Computed values

1. V12PdGa3 in Pmmm, #47: r2SCAN volumetric mass density 7.03 g/cc
2. MnCo3 in P-6m2, #187: r2SCAN volumetric mass density 8.34 g/cc
3. Ca2AuZn6 in P-3m1, #164: r2SCAN (remark: elastically unstable) volumetric mass density 6.72 g/cc
4. SrZnTi2O6 in C2/c, #15: r2SCAN volumetric mass density 3.95 g/cc
5. C14H18N4O2S2Si in C2, #5: r2SCAN+rVV10 volumetric mass density 1.45 g/cc
6. La2CuGa7 in P-4m2, #115: r2SCAN volumetric mass density 7.01 g/cc
7. Ti6GaSn in Pm-3, #200: r2SCAN volumetric mass density 5.65 g/cc
8. Ca2Pt4GaAl3 in P-4m2, #115: r2SCAN (remark: elastically unstable) volumetric mass density 8.98 g/cc
9. Bi2MoO6 in Pbca, #61: r2SCAN volumetric mass density 8.47 g/cc; vs experiment: Bi2MoO6 (γ''): density 7.85 g/cm³ (X-ray density, X-ray diffraction)
10. FeNiRh4Ga2 in P4/mmm, #123: r2SCAN volumetric mass density 10.5 g/cc
11. BaIn(AsO4)2 in C2/m, #12: r2SCAN volumetric mass density 4.68 g/cc
12. La5Zn2 in Ibam, #72: r2SCAN volumetric mass density 6.46 g/cc
13. Zr12Co6Sn in Im-3, #204: r2SCAN volumetric mass density 7.11 g/cc
14. Fe8As in I4/mmm, #139: r2SCAN (remark: elastically unstable) volumetric mass density 7.91 g/cc
15. 6H-RbMnCl3: r2SCAN+U+rVV10 volumetric mass density 3.16 g/cc; vs experiment: density 3.1 g/cm³ (hexagonal, hexagonal BaTiO3 type, immersion)
16. CeCrOS2 in C2/m: r2SCAN volumetric mass density 5.32 g/cc